transition-state theory on r2SCAN+rVV10 gives an individual In adatom on the Ru(0001) slab with all fcc sites occupied by H atoms (remark: this method missed its lab check on barriers) a rate per path of hopping in the easiest direction (25 °C) of 5.5e+10 s⁻¹.